Computed values

CaO (Cmcm) was studied in r2SCAN, averaged at 300 K, over all directions, where its mean hole mass equals 1.04 mₑ.

Within r2SCAN, averaged at 300 K, over all directions, Al2S4Zn (I-4) is found to have a mean hole mass of 1.96 mₑ.

NaNbO3 (R3c) was studied in r2SCAN+rVV10, averaged at 300 K, where its mean hole mass equals 3.96 mₑ.

Be2S3Zn (Cc) was studied in r2SCAN, averaged at 300 K, over all directions, where its mean hole mass equals 1.06 mₑ.

Within r2SCAN+rVV10, without spin-orbit coupling, averaged at 300 K, over all directions, CaDy2O4 (Fd-3m) is found to have a mean hole mass of 1.89 mₑ.

Within a calculation of effective masses (r2SCAN on HSE06's structure, without spin-orbit coupling), BeGe2N4Zn (Pmn21) is found to have a mean hole mass of 1.14 mₑ, a hole mass in the lightest direction of 0.50 mₑ, a hole mass in the heaviest direction of 3.50 mₑ, a density-of-states mass of the holes of 1.68 mₑ, a holes' distance to the next band at their edge of 0.17 eV and a holes' least distance to the next band, among the states near their edge of 0.09 eV.

Within r2SCAN, averaged at 300 K, over all directions, O4SiSn (I41/amd) is found to have a mean hole mass of 2.43 mₑ.